{"formula": "wurtzite AlN with Si on 4.17% of the cation sites and C on 4.17% of the anion sites", "case": "stress-free, one quasi-random Al46Si2C2N46 cell, uniform polarization reversal through the layered hexagonal structure", "xc": "DFT (LDA)", "remark": "the same calculation in r2SCAN+rVV10 missed its lab check; real films switch at far lower fields", "intrinsic coercive field from the path's steepest slope (forward) [MV/cm]": 28.3, "intrinsic coercive field from the path's steepest slope (backward) [MV/cm]": 28.7}
{"formula": "one S atom on free-standing monolayer h-BN with a vacancy cluster of one N and its three nearest neighbours", "case": "landing-site geometry", "xc": "r²SCAN+rVV10", "remark": "bonds of the sheet break open", "size of the largest atomic moment that opposes the main one (in its PAW sphere) [μB]": 0.51, "size of the largest atomic moment (in its PAW sphere) [μB]": 0.54}
{"formula": "a-In–Ga–Zn–O with cation ratio In:Ga:Zn = 4:1:1", "case": "In atom (with a share of the trapped electrons; neighbours O at 2.19, 2.22, 2.38 and 2.50 Å; nearest metal Ga at 2.70 Å; 1.72 Å from the defect) at an O vacancy holding one H (charge -1; as H on metal; the missing O was bonded to 2 In, 1 Ga and 1 Zn; nearest metals In at 1.7 Å, Ga at 1.8 Å, Zn at 2.3 Å, In at 2.5 Å and Zn at 3.8 Å)", "xc": "DFT (r2SCAN)", "remark": "such values missed their lab check, which had only other elements; a learned potential made the glass; metals trap two of the electrons, and in HSE06 such forms are almost never as stable as charge +1", "quadrupole coupling C_Q of ¹¹⁵In [MHz]": -228, "field-gradient asymmetry η": 0.53}
{"formula": "GaN(0001), with OH on three in four of the top Ga atoms and H2O on the rest", "case": "etch step *Ga + *OH + HF(g) + NH3(g) → *Ga-F + H2O(g) + NH3(g) (HF turning OH into H2O, with NH3 as the proton's relay), 1.05 nm² cell", "xc": "ωB97M-V//r²SCAN+rVV10", "remark": "not checked against measurements; the polar slab has an unscreened field; the surface is metastable, as it has a lower form", "co-adsorption energy of both molecules before reaction (negative if bound) [eV]": -1.06, "reaction energy (from the separated reactants to the separated products) [eV]": -0.24, "reaction energy (from the separated reactants to the separated products, at the best site found) [eV]": -0.31, "reaction energy (from the separated reactants to the adsorbed products, before desorption) [eV]": -1.24, "desorption energy of both gaseous products [eV]": 0.99}
{"formula": "diamond (carbon)", "case": "tungsten at a substitutional site (WC), S = 1 center with charge 0, pseudo-Td symmetry", "xc": "PBEsol on HSE06 geometries", "net spin on all the C atoms [electrons]": 0.76, "net spin on all the W atoms [electrons]": 1.24}
{"formula": "wurtzite-phase AlN(0001) layer between two platinum (111) contacts held at the same potential", "case": "8 cation planes thick, fcc Pt strained to fit the film, abrupt single-domain model, with 1/3 N added for each outermost cation at its top interface, polarized away from the top interface", "xc": "TASK on r²SCAN+rVV10 geometries", "remark": "the same calculation in HSE06 missed its lab check; an electrode reconstructed", "electron barrier (interface that the polarization points away from) [eV]": 3.42, "electron barrier (interface that the polarization points toward) [eV]": 4.43, "hole barrier (interface that the polarization points away from) [eV]": 2.62, "hole barrier (interface that the polarization points toward) [eV]": 1.61}
{"formula": "polar o-phase (Pca21) Hf0.5Zr0.5O2 (001) film with 6 layers of metal ions and vacuum on both sides", "case": "[001] polar axis, Hf and Zr on alternating atomic planes, coverage per 26 Å² of 1 NH2⁻ (positive face) and 1 H⁺ (negative face)", "xc": "one-shot HSE06 on r²SCAN+rVV10 orbitals and geometries", "remark": "not checked against measurements; rough, as the bare film leaves this phase", "energy change from the bare film (per pair of charges put on the faces, taking up NH3, negative if favorable) [eV]": 0.200}
{"formula": "intermediate that forms as HF cleaves the Nb–O bond of an aqueous NbO(OH)2-ONbO(OH)2 cluster representing Nb2O5", "case": "3 further explicit waters, etchant at 1 mol/L, a path on which the metal first binds the new group; at this point: with the bond whole and a new group other than water on the metal", "xc": "ωB97M-V/SMD//B3LYP-D4", "Nb-O Wiberg bond order (bond to the leaving group)": 0.92, "intrinsic atomic orbital charge on the leaving O [e]": -0.77}
{"formula": "single-layer NbOI2-type NbOFCl in which Cl and F occupy alternate bridge sites and each short metal pair straddles a bridging Cl", "case": "in a form with the cell's two metals shifted opposite ways, on the polar form's lattice", "xc": "DFT (LDA)", "remark": "not checked against measurements; it has no polar well", "energy relative to the polar form [meV per 8-atom cell]": -0.39}
{"formula": "rhombohedral Bi2Se3", "sg": "R-3m", "case": "Ca on Bi's site", "xc": "r²SCAN+rVV10 with HSE06 band edges", "remark": "this method missed its lab check", "highest stable charge [e]": 0.00, "lowest stable charge [e]": -1}
{"formula": "zinc blende gallium arsenide", "case": "hydrogen–vacancy complex (H_{i}–v_{Ga}), charge -2, C3v symmetry, local vibrational mode: the 2nd highest of 2, a bend or wag of H across its bond to As, 2-fold degenerate", "xc": "PBEsol at r²SCAN's lattice", "harmonic wavenumber (64-site cell, one k-point) [cm-1]": 510}
{"formula": "gaseous NbOBr3", "case": "name: tribromooxoniobium", "xc": "G0W0@ωB97X-D3(BJ)//ωB97X-D3(BJ)", "remark": "not checked against measurements", "binding energy of occupied level 1 (counted from the highest, with levels of like energy grouped) [eV]": 11.1, "binding energy of occupied level 2 (counted from the highest, with levels of like energy grouped) [eV]": 11.2, "binding energy of occupied level 3 (counted from the highest, with levels of like energy grouped) [eV]": 11.6, "binding energy of occupied level 4 (counted from the highest, with levels of like energy grouped) [eV]": 12.0, "binding energy of occupied level 5 (counted from the highest, with levels of like energy grouped) [eV]": 12.8, "binding energy of occupied level 6 (counted from the highest, with levels of like energy grouped) [eV]": 13.0}
{"formula": "CH4 adsorbed on clean zinc-blende ZnS(110)", "case": "undissociated, 0.82 molecules/nm²", "xc": "r²SCAN+rVV10", "remark": "this method missed its lab check", "adsorption energy (negative if bound) [eV]": -0.22}
{"formula": "amorphous Ga-Zn oxide (Ga:Zn = 1:1)", "case": "Zn atom (bonded to 4 O; 3.41 Å from the defect) at an O vacancy holding two H (charge 0; as two H on metals; the missing O was bonded to 2 Ga and 1 Zn; nearest metals Ga at 1.8 Å, Ga at 2.1 Å, Zn at 2.1 Å, Ga at 3.5 Å and Zn at 3.7 Å)", "xc": "LAK on r²SCAN geometries", "remark": "such values missed their lab check; a learned potential made the glass", "quadrupole coupling C_Q of ⁶⁷Zn [MHz]": 16.5}
{"formula": "α-cristobalite SiO2(101) with 4.9 single silanols per nm²", "case": "band of the O-H stretch of OH bonded to Hf and Si (one mode per cell) at the reacting site before the step Hf-O-H* + ZnEt2 → Hf-O-ZnEt* + C2H6 (earlier: HfCl4 binds at O-H and loses Cl as HCl, then H2O replaces the grafted group's Cl with OH, releasing HCl (three times)), 1.6 nm² cell", "xc": "DFT (PBEsol)", "mean length of the stretching bonds [Å]": 0.982}
{"formula": "the aqueous conversion of [Cu(C5H10NO2S)(H2O)3]⁺ (octahedral, doublet, ligand bound by 1 amine N, 1 carboxyl O and 1 thioether S) to [Cu(C5H10NO2S)(H2O)3]⁺ (square pyramidal, doublet, ligand bound by 1 amine N and 1 carboxyl O)", "case": "ligand, in any protonation state: L-methioninate", "xc": "ωB97M-V/SMD//B3LYP-D4 with 12 explicit outer waters and a learned potential's vibrations", "remark": "not checked against measurements; unsure by about 10 kJ/mol", "standard Gibbs energy change at 25 °C [kJ/mol]": 29.0}
{"formula": "planar-constrained hexagonal h-ZnO with 8.33% of the cations replaced by Na and 8.33% by In", "case": "σ = 0, single SQS configuration, Zn40Na4In4O48", "xc": "DFT (LDA)", "remark": "not checked against measurements", "lattice constant a [Å]": 3.431, "lattice constant c [Å]": 4.436}
{"formula": "boron nitride", "sg": "F-43m, no. 216", "case": "B recoil, 184-atom simulation box at 0 K, 4 bonded N neighbours, impulse along [-1 1 0.2] at 43° to the direction towards one of them, B atom 2.5 Å forward along the recoil axis and 0.3 Å off it", "xc": "r²SCAN molecular dynamics", "remark": "not checked against measurements", "threshold displacement energy (for any lasting damage) [eV]": 112, "threshold displacement energy (for a Frenkel pair, not necessarily of the struck atom) [eV]": 112}
{"formula": "(110) surface of aluminum, initially bare, with 4.4 oxygen atoms added per square nanometer", "case": "recoil ejection of O from the surface, 0.90 nm² slab at 0 K, outermost O with 2 bonds to substrate Al, launched at 10.63 eV along the outward normal, single run", "xc": "r²SCAN molecular dynamics", "gain in potential energy (at 4.87 fs) [eV]": 1.49, "gain in potential energy (at 10.43 fs) [eV]": 4.29, "gain in potential energy (at 16.18 fs) [eV]": 6.24, "gain in potential energy (at 25.02 fs) [eV]": 7.37, "gain in potential energy (at 35.67 fs) [eV]": 8.06, "gain in potential energy (at 48.05 fs) [eV]": 8.51}
{"formula": "third transition state in the aqueous cleavage of the Sn-O bond of Sn(CH3)(OH)2-OSn(OH)2CH3 (a cluster model of a tin-oxo resist) by two HF", "case": "3 further explicit waters, etchant at 1 mol/L, its parts already together, a path on which the metal first binds the new group; at this point: Sn-O breaks", "xc": "B3LYP-D4/C-PCM", "Sn-O distance (bond to the leaving group) [Å]": 3.029, "magnitude of the imaginary frequency [cm-1]": 92}
{"formula": "monoclinic hafnium oxide", "case": "tantalum–sulfur complex (TaHf–SO), charge +1, on the O site with 3 Hf at 2.04 to 2.14 Å, atom: S with 1 Ta at 2.32 Å, 4 Hf at 2.40 to 3.21 Å and 8 O at 2.64 to 2.99 Å, part of the defect", "xc": "DFT (r2SCAN)", "Bader charge of S (ground state) [e]": -1.03}
{"formula": "Se-substituted 4H-SiC (P63mc, 6.25% of Si atoms replaced, dopant density 3.0×10²¹ cm⁻³)", "case": "charge-neutral periodic doping, quasicubic site bonded to 4 carbon atoms, cell fixed to the undoped r2SCAN lattice, dopant site symmetry m, no spin-orbit interaction", "xc": "HSE06 on r²SCAN geometries", "remark": "not checked against measurements; another form is close in energy, and other methods may prefer it", "calculated gap between the doped cell's filled and empty bands (at the sampled k-points) [eV]": 0.521}
{"formula": "titanium nitride", "sg": "Fm-3m, no. 225", "case": "periodically ordered alloy containing 1 O_N per 8 N lattice sites, neutral Ti8N7O cell of symmetry Fm-3m, in tension along [100], other stresses relaxed", "xc": "RPBE", "remark": "not checked against measurements; earlier instabilities weren't tested; the pure host has one before its peak", "ideal tensile strength (first peak of the true stress) [GPa]": 24.3, "engineering tensile strain at the peak stress [%]": 12.5, "change in the ideal tensile strength from the pure host's [%]": -8.0}
{"formula": "wurtzite GaN with Ca on 12.5% of the cation sites and Sn on 12.5% of the cation sites", "case": "stress-free, one quasi-random Ga36Ca6Sn6N48 cell, lowest unconstrained path found for polarization reversal in 48 formula units", "xc": "HSE06 on r²SCAN+rVV10 geometries", "calculated band gap (at the transition state) [eV]": 1.68}